Q: What does r2SCAN+rVV10 give for the 180° domain wall on the (21-30) plane in wurtzite Zn0.917Mg0.083O (IDB*-type boundary kinked every 2½ cells, advancing by displacement of its kinks, a single 216-site random arrangement) (remark: not checked against measurements)?
A: The γDW is 204 mJ/m².

Q: What does r2SCAN on r2SCAN+rVV10 geometries give for a surface Ru atom (bonded to 6 Al and 4 Ru, and to O and Mo of the adsorbate; 0.1 Å below the adsorbate-free surface's top heavy atom) beside reacted MoO2Cl2 (split into Cl2MoO (on Al and Ru) and O (on Al and Ru)) on clean (110) surface of RuAl (surface concentration Γ = 1.00 nm⁻²) (remark: other products may be lower)?
A: The ground-state QTAIM charge of Ru is -1.22 e and the Bader charge on Ru in the core-hole state, including the charge of the hole is -1.25 e.

Q: What does LAK on r2SCAN geometries give for an O atom (bonded to 3 Ga; to 4 Ga without the defect; 2.48 Å from the defect) at interstitial H (charge -1; as a hydroxyl; nearest metals Ga at 2.5 Å, Ga at 2.6 Å, Ga at 2.6 Å, Ga at 2.7 Å and Ga at 2.8 Å) in amorphous Ga-Zn oxide (Ga:Zn = 5:1) (remark: such values missed their lab check; a learned potential made the glass; metals trap two of the electrons, and in HSE06 such forms are almost never as stable as charge +1)?
A: The oxygen-17 quadrupolar coupling C_Q is 4.95 MHz.

Task: estimate the r²SCAN result for Pt on Ga's site in ZnInGaO4 in R3m.
Answer: QTAIM charge of the Pt atom with the defect in the +2 charge state 1.60 e, QTAIM charge of the Pt atom with the defect in the +1 charge state 1.50 e, QTAIM charge of the Pt atom with the defect in the 0 charge state 1.23 e and QTAIM charge of the Pt atom with the defect in the -1 charge state 0.84 e

Task: estimate the HSE06-D3(BJ)//r2SCAN+rVV10 result for the reaction Sn* + F* + SiH4(g) → SnH* + SiH3F(g) at a top Sn atom (originally bonded to 5 O and 1 F) on fluorinated rutile SnO2(110) surface with F coverage of 9.3 nm⁻² (1.29 nm² surface cell) (remark: not checked against measurements; a state may be metastable; sensitive to the slab's thickness).
Answer: energy of reaction for ligand uptake -0.76 eV

Q: What does LAK + Boltzmann transport with a constant mean free path give for ScCuGe in P-62m (r²SCAN geometry) (remark: not checked against measurements)?
A: The transverse ordinary magnetoresistance Δρ/ρ0 (three-axis mean, B × mean free path = 100 T·nm) is 1.1 %, the transverse ordinary magnetoresistance Δρ/ρ0 (three-axis mean, B × mean free path = 1000 T·nm) is 59 %, the ordinary (orbital) longitudinal magnetoresistance averaged over three axes at a field–mean-free-path product of 100 T nm is 0.34 % and the ordinary (orbital) longitudinal magnetoresistance averaged over three axes at a field–mean-free-path product of 1000 T nm is 10 %.

Task: estimate the HSE result for gallium-doped wurtzite Al0.83Sc0.17N (33.3% of cation sites) (σ = 0, monodomain, single SQS configuration, Al24Ga16Sc8N48) (remark: not checked against measurements).
Answer: e33 1.57 C/m², e31 -0.59 C/m², e15 -0.30 C/m² and clamped-film piezoelectric coefficient e31,f -1.20 C/m²

Task: estimate the PBEsol ΔSCF on HSE06 geometries result for a Si atom (bonded to 1 H at 1.48 Å, 1 O at 1.76 Å and 2 Si at 2.30 to 2.39 Å; bonded to the added H; 1.8 Å into the Si from the interface) at interstitial H (charge +1; 0.9 Å into the Si from the interface) in a stack of Si4O5N2/Si(001) stack (remark: atoms' shifts narrowly missed their lab check; one small model of the interface; the frozen core made Si's shifts 12% too large in test molecules).
Answer: Si 2p binding energy minus its mean over interior atoms of the silicon without the defect 1.13 eV, ΔE_init(Si 2p) relative to the mean binding energy inside the defect-free Si 0.69 eV and Si 2p BE shift due to core-hole screening, relative to the mean line inside the Si in the absence of the defect 0.44 eV

Q: What does r2SCAN+rVV10 give for GaMe3 adsorbed on hydroxylated α-Al2O3(0001), with 15.3 bridging OH per nm² (molecular adsorbate, areal density 0.73 nm⁻²)?
A: The sum of the net atomic Bader charges over the adsorbate is -0.05 e and the adsorption-induced change in vacuum level, ΔE_vac is 0.51 eV.

Q: What does transition-state theory on ωB97M-V//r2SCAN+rVV10 give for 1,2-ethanedithiol adsorbed on amorphous HfO2 with 6.7 OH per 100 Å² of surface (cell footprint 1.19 nm², gas pressure set to 10 Pa) (remark: not checked against measurements; one patch of a glass that a learned potential made)?
A: The log10 θ_mol,eq (fractional, non-reactive) at 250 °C is -2.4.

Task: estimate the r2SCAN+rVV10 result for P42/nmc tetragonal Hf0.5Zr0.5O2, Sr on 3.12% of cation sites, compensating O vacancies on 1.56% of O sites (film constrained in plane to the (111) net of the polar phase, biaxially strained by +1%, own lowest-energy orientation, alloy modeled by one Zr16Hf15SrO63 SQS) (remark: the tetragonal cell is distorted, and is tetragonal only on average).
Answer: Sr effective coordination number 7.4, mean bond distance of Sr to its bonded neighbours 2.486 Å, Hf effective coordination number 6.5, mean bond distance of Hf to its bonded neighbours 2.133 Å, Zr effective coordination number 6.5 and mean bond distance of Zr to its bonded neighbours 2.149 Å

Q: What does transition-state theory with Eckart tunneling on ωB97M-V//ωB97X-D3(BJ) give for the reaction of NbCl5 with SiHCl3 to form Nb(SiCl3)Cl4 and HCl in the gas phase (remark: not checked against measurements)?
A: The log10 of the per-collision reaction probability at 100 °C in the high-pressure limit is -24.6, the log10 of the per-collision reaction probability at 200 °C in the high-pressure limit is -20.6, the log10 of the per-collision reaction probability at 300 °C in the high-pressure limit is -18.0 and the log10 of the per-collision reaction probability at 400 °C in the high-pressure limit is -16.1.